Computed values

Q: What does HSE06 give for Cd₂BrCl₃ (Pm, monoclinic)?
A: The computed layer band gap is 4.83 eV.

Q: What does HSE06 give for BiAuO3 (Pnma)?
A: The computed layer band gap is 2.25 eV.

Task: estimate the HSE06 result for VSbO₂F₆ (P1̄, triclinic).
Answer: computed layer band gap 5.00 eV

Task: estimate the r²SCAN+rVV10 result for hydrated lime (Ca(OH)₂) (P3̄m1, trigonal).
Answer: computed layer band gap 4.45 eV

Q: What does HSE06 give for platinum titanium sulfide (Pt₂TiS₆) (C2/m, monoclinic)?
A: The computed layer band gap is 1.60 eV.

Q: What does r²SCAN+rVV10 give for SiSb₂ (Pbam, orthorhombic)?
A: The computed layer band gap is 1.35 eV, the computed layer least direct gap is 1.38 eV and the computed layer band gap with spin-orbit coupling is 1.29 eV.

Task: estimate the HSE06 result for Li₂Sn(BO₃)₂ (P3̄, trigonal).
Answer: computed layer band gap 5.87 eV

Q: What does r²SCAN+rVV10 give for yttrium bismuth bromide (YBiBr₆) (C2, monoclinic)?
A: The computed layer band gap is 4.13 eV, the computed layer least direct gap is 4.22 eV and the computed layer band gap with spin-orbit coupling is 2.98 eV.

Task: estimate the r²SCAN+rVV10 result for mercury palladium bromide (HgPdBr₄) (P2₁/c, monoclinic).
Answer: computed layer band gap 1.29 eV, computed layer least direct gap 1.52 eV and computed layer band gap with spin-orbit coupling 1.26 eV

Task: estimate the HSE06 result for CaHg3Br8 (R-3m).
Answer: computed layer band gap 3.27 eV

Task: estimate the HSE06 result for LiBH₄·H₂O (P2₁/c, monoclinic).
Answer: computed layer band gap 7.34 eV

Task: estimate the HSE06 result for palladium(II) sulfite (PdSO₃) (C2/m, monoclinic).
Answer: computed layer band gap 2.29 eV

Q: What does HSE06 give for TbH₂Br (R3̄m, rhombohedral) (remark: 4f levels left out)?
A: The computed layer band gap is 2.49 eV.

Q: What does HSE06 give for Ni3PdSe8 (C2/m)?
A: The computed layer band gap is 0.59 eV.

Task: estimate the HSE06 result for cobalt iron selenide (CoFeSe₂) (P4̄m2, tetragonal).
Answer: computed layer band gap 1.76 eV

Q: What does HSE06 give for bismuth gallium aluminum selenide (BiGaAl₂Se₆) (C2/c, monoclinic)?
A: The computed layer band gap is 2.77 eV.